Computed values

Task: estimate the GGA-PBEsol result for rhombohedral InAlPSb in R3m.
Answer: softest optical mode frequency at q = 0 (negative if unstable) 49.41 1/cm

Task: estimate the r²SCAN result for Ca2HFCl2 in P-4m2.
Answer: orientationally averaged effective hole mass (harmonic average) 1.413 m0

Task: estimate the GGA-PBEsol result for cubic Rb₂ZnF₆ in Fm-3m (remark: doubtful: a missing or small moment may come from starting with too little spin, or none).
Answer: calculated band gap Eg 0.00 eV

Task: estimate the MS2 result for tetragonal HfSc₂Ru₃ in P4/mmm.
Answer: near-Fermi-level density of states (DOS, window half-width ≈ 0.2 eV) 0.523 states/eV per atom

Q: What does HSE give for Cd3ZnS2Te2 in P3m1 (at 6 GPa)?
A: The calculated band gap Eg is 1.05 eV.

Q: What does GGA-PBEsol give for Li2Ba2ZrSe4S in Cm?
A: The aggregate compressional wave velocity VP is 3.774 km s⁻¹, the aggregate shear-wave velocity VS is 2.126 km s⁻¹ and the ΘD (elastic) is 241.1 K.

Q: What does GGA-PBEsol give for cubic NbMn₄In in F-43m?
A: The softest optical mode frequency at q = 0 (negative if unstable) is 133.4 1/cm.

Q: What does GGA-PBEsol give for orthorhombic BeCd₂S₃ in Cmc2₁?
A: The volume is 20.5 Å^3/atom.

Task: estimate the r²SCAN result for tetragonal TaNbNi₂ in P4/mmm.
Answer: room-temperature resistivity 16.4 μΩ cm

Q: What does r²SCAN give for triclinic Ag₃PdAuSn in P1?
A: The ΔHf is -0.13 eV/atom.

Task: estimate the HSE result for rhombohedral MnCo₄Ga₃ in R-3m (under biaxial strain of -1.2% in the (0001) plane).
Answer: calculated band gap Eg 0.00 eV

Q: What does r²SCAN give for InAl4P4Sb in R3m?
A: The ΔHf is -0.53 eV/atom.

Task: estimate the rVV10 result for hexagonal MoWS₄ in P-6m2.
Answer: volume 18.6 Å^3/atom

Q: What does HSE give for tetragonal SbSeO in I4/mmm?
A: The ΔHf is -0.57 eV/atom.

Q: What does LDA give for LaYAl2 in Amm2 (on the lattice of LaYGa2)?
A: The near-Fermi-level density of states (DOS, window half-width ≈ 0.2 eV) is 0.939 states/eV per atom and the mean Fermi velocity ⟨vF⟩ is 2.412 10⁵ m/s.

Q: What does HSE06+D3(BJ) give for monoclinic PtPdSe₄ in C2/m?
A: The near-Fermi-level density of states (DOS, window half-width ≈ 0.2 eV) is 0.216 states/eV per atom.